Simulation summary

[r2SCAN+rVV10] a free-standing (010) film of 6 cation layers cut from polar orthorhombic (Pca21) Hf0.5Zr0.5O2, polar axis c, Hf and Zr in alternate planes, with 2 H2O taken up on each face per 27 Å² cell (remark: not checked against measurements): surface stress f along the 5.06 Å cell axis (f > 0 for tension) = -0.96 N/m, in-plane surface stress normal to the 5.06 Å lattice vector (positive = tensile) = -1.43 N/m, magnitude of the shear component of the surface stress along the 5.06 Å axis = 0.20 N/m
[r2SCAN+rVV10] isolated slab with 6 metal-atom layers built from bulk ferroelectric Pca21 ZrO2 in the (100) orientation, uncapped clean surfaces, c-axis polar (remark: not checked against measurements): surface stress f along the 5.06 Å cell axis (f > 0 for tension) = 0.77 N/m, in-plane surface stress normal to the 5.06 Å lattice vector (positive = tensile) = 0.79 N/m, magnitude of the shear component of the surface stress along the 5.06 Å axis = 5.51 N/m